Calculated properties

Q: What does r2SCAN+rVV10 give for TiCr2Te5S (Cm, #8)?
A: The near-Fermi-level density of states (DOS, window half-width ≈ 0.4 eV) is 0.409 states/eV per atom, the spin polarisation near the Fermi level is 19.25 % and the highest spin magnetic moment among all atomic sites is 3.130 μB.

Task: estimate the PBEsol result for the point defect As_P in MgNiP (P6_3/mmc, #194) (1/8 substitution).
Answer: near-Fermi-level density of states (DOS, window half-width ≈ 0.4 eV) 0.478 states/eV per atom

Q: What does PBEsol give for the neutral point defect N_i in MgLaPt (P31m, #157) (27 atoms per supercell)?
A: The near-Fermi-level density of states (DOS, window half-width ≈ 0.4 eV) is 0.641 states/eV per atom.

Q: What does PBEsol give for the neutral point defect Va_Ge (5-fold site) in La2Au4AgGe3 (P-4m2, #115) (30 atoms per supercell)?
A: The near-Fermi-level density of states (DOS, window half-width ≈ 0.4 eV) is 0.472 states/eV per atom.

Q: What does BLYP give for Cr2FeAl (F-43m) (remark: doubtful)?
A: The near-Fermi-level density of states (DOS, window half-width ≈ 0.4 eV) is 0.922 states/eV per atom, the spin polarisation near the Fermi level is -53.20 % and the highest spin magnetic moment among all atomic sites is 1.147 μB.

Q: What does MS-PBEl give for Fe substituting for Ni (site 1 of 2) in Ni6CuGe (P-6m2) (1 in 18)?
A: The near-Fermi-level density of states (DOS, window half-width ≈ 0.4 eV) is 0.833 states/eV per atom, the spin polarisation near the Fermi level is -45.30 %, the total spin magnetic moment of the cell is 9.921 μB and the highest spin magnetic moment among all atomic sites is 2.911 μB.

Q: What does vdW-DF-cx+SOC give for the neutral point defect Va_W in UWB4 (Cmmm, #65) (24 atoms per supercell)?
A: The near-Fermi-level density of states (DOS, window half-width ≈ 0.4 eV) is 0.865 states/eV per atom, the highest spin magnetic moment among all atomic sites is 0.345 μB and the highest atom-resolved orbital moment m_L in absolute value is 0.401 μB.

Task: estimate the r2SCAN result for the point defect Cd_Au in Pt3Au2 (P-3m1, #164) (1/14 substitution).
Answer: near-Fermi-level density of states (DOS, window half-width ≈ 0.4 eV) 0.846 states/eV per atom

Task: estimate the r2SCAN result for the neutral point defect Va_V in TiV2Si6 (C222, #21) (36 atoms per supercell).
Answer: near-Fermi-level density of states (DOS, window half-width ≈ 0.4 eV) 0.359 states/eV per atom

Q: What does vdW-DF-cx give for MgTi2Rh3 (P4/mmm, #123)?
A: The near-Fermi-level density of states (DOS, window half-width ≈ 0.4 eV) is 0.785 states/eV per atom.

Q: What does rev-vdW-DF2 give for the neutral point defect Va_Ba (4-fold site) in Ba8Pt5 (Amm2, #38) (26 atoms per supercell)?
A: The near-Fermi-level density of states (DOS, window half-width ≈ 0.4 eV) is 0.607 states/eV per atom.

Task: estimate the r2SCAN+SOC result for Ba2Au3Zn4Sn (P-4m2, #115).
Answer: near-Fermi-level density of states (DOS, window half-width ≈ 0.4 eV) 0.458 states/eV per atom